DFT results

GGA-PBEsol run on L10 NiPt (space group P4/mmm), Pd substituting for Pt, 1 in 16 finished: ΔE_sub = 0.21 eV